Simulation summary

- the reaction CH2C(O)CHC(CH)O* → CH2C(O)CHC(C)O* + H* on Ru(0001): harmonic transition-state theory on RPBE//rev-vdW-DF2 log10(k_f/s⁻¹) at 200 °C 9.4, log10(k_f/s⁻¹) at 300 °C 10.1, log10(k_f/s⁻¹) at 400 °C 10.5, log10 of the reverse reaction rate per site in s⁻¹ at unit coverages and 300 °C 7.6
- dissociation of adsorbed CH3N into adsorbed CH3 and N on Mo(110): harmonic transition-state theory on r2SCAN+rVV10//rev-vdW-DF2 (remark: the same calculation in rev-vdW-DF2 missed its lab check on barriers) log10(k_f/s⁻¹) at 200 °C -3.4, log10(k_f/s⁻¹) at 300 °C -0.5, log10(k_f/s⁻¹) at 400 °C 1.6, log10 of the reverse reaction rate per site in s⁻¹ at unit coverages and 300 °C -6.6